Calculated properties

formula, case, method, "distance from the Mo atom to its nearest neighbour, B (charge +2) [Å]", "distance from the Mo atom to its nearest neighbour, B (charge +1) [Å]", "distance from the Mo atom to its nearest neighbour, B (charge 0) [Å]"
cubic BP, Mo interstitial defect, HSE, 2.05, 2.02, 2.06